Task: estimate the harmonic transition-state theory on optB88-vdW//rev-vdW-DF2 result for SiH2I2* dissociating to SiHI2* + H* on Ni/Si-terminated NiSi(111) at 0.6 iPr-dad/nm² (1.54 nm² cell, iPr-dad: 1,4-diisopropyl-1,4-diazabutadiene) (remark: the same calculation in rev-vdW-DF2 missed its lab check on clean surfaces' barriers; a lower path, on which other bonds change too, may exist; further bonds break past the saddle).
Answer: log10 of the reverse rate constant in s⁻¹ at 300 °C, per site at unit coverages 1.2 and log10 of the reactive sticking coefficient at 300 °C, neglecting site blocking by the layer 0.0

Q: What does harmonic transition-state theory on rev-vdW-DF2 give for the reaction CH3CH2I* → CH2CH2I* + H* on Rh(111) precovered with 1.9 acac per nm² (1.57 nm² cell, acac: acetylacetonate) (remark: this method missed its lab check on clean surfaces' barriers; an adsorbed state may be short-lived)?
A: The log10 of the reverse rate constant in s⁻¹ at 300 °C, per site at unit coverages is 6.9.